| Crystal | System | Method | Remark | Initial-state O 1s core-level shift (CLS) from the mean O binding energy in the defect-free film [eV] | Initial-state contribution to the O 1s binding energy shift, referenced to the same atom with no defect present [eV] |
|---|---|---|---|---|---|
| InGaZnO$_4$ (amorphous, low density, 4.75 g/cm³) | O atom (bonded to 2 Ga and 1 Zn; 3.26 Å from the defect) at an O vacancy (charge +2; the missing O was bonded to 1 In, 1 Ga and 1 Zn; nearest metals Zn at 1.9 Å, In at 2.2 Å, Ga at 2.5 Å, Ga at 3.2 Å and Ga at 3.3 Å) | r2SCAN | not checked against measurements; a learned potential made the glass; without the cell's charged background, about 0.2 eV higher per unit of positive charge; with the core hole its sign may differ | 0.39 | 0.67 |